{"compound": "ZrNCl", "space_group": "R-3m", "system": "at 3 GPa", "method": "PBE+D3(BJ)", "volume strain εV [%]": -5.106}
{"compound": "MgIrAs2", "space_group": "R3m", "system": "under 3 GPa", "method": "DFT (PBE)", "volume strain εV [%]": -3.869}
{"compound": "La2YLuO6", "space_group": "P3m1", "system": "under 3 GPa", "method": "DFT (PBE)", "volume strain εV [%]": -2.290}
{"compound": "HfZrSi2O8", "space_group": "I-4m2", "system": "at 3 GPa", "method": "DFT (PBEsol)", "volume strain εV [%]": -1.299}
{"compound": "LaMnPS", "space_group": "P4/nmm", "system": "under 8 GPa", "method": "DFT (PBEsol)", "volume strain εV [%]": -5.993}
{"compound": "gray antimony (Sb)", "system": "under 3 GPa", "method": "DFT (PBEsol)", "volume strain εV [%]": -5.583}
{"compound": "VWN2", "space_group": "R-3m", "system": "under 10 GPa", "method": "DFT (PBE)", "remark": "doubtful", "volume strain εV [%]": -2.784}
{"compound": "Ti2MoAlC2", "space_group": "P63mc", "system": "under 7.5 GPa", "method": "DFT (PBE)", "volume strain εV [%]": -3.728}